DFT results

At the r²SCAN+rVV10 level, C16H18Cl2O2Sn (space group P-1) shows an effective mass of conduction electrons along a direction inclined 23° to the reciprocal lattice vector a* of 2.6 m0, an effective mass mn* for electrons 11° away from [101] of 3.1 m0 and an electron effective mass me* (18° off the b-axis) of 12 m0.